Ba2Ir2Al7Tl in #10 | MACE-MPA-0 (machine-learned potential) | volume: 22.9 Å3/atom
Sn2Ge2Si3 in #160, under biaxial strain of +1.6% in the (0001) plane | DFT-r2SCAN | perpendicular strain ε_⊥ along the (0001) normal: -0.614 %
WIr in Cmmm, +3% shear strain between [001] and [100] | r2SCAN+rVV10 | density of states N(E) averaged over approximately E_F ± 0.2 eV: 0.699 states/eV per atom | average v_F: 4.137 10⁵ m/s
ScAlSi2 in P-3m1, on the lattice of LaAlSi2 | DFT-PBEsol | average nearest-neighbour interatomic distance: 2.602 Å | mean Sc-site bond distance (CN = 12): 3.208 Å